Simulation summary

Si5C in P2/m, neutral missing Si atom (site 3 of 5), calculated in a cell of 24 atoms | DFT-r2SCAN | DOS near EF (about ±0.4 eV): 0.164 states/eV per atom
Sc2SbS in Pnma, (100) surface, 9.9 Å film | DFT-r2SCAN | mean nearest-neighbour distance: 2.589 Å | film thickness measured between the outermost atomic centers: 8.920 Å | shortest interatomic distance: 2.402 Å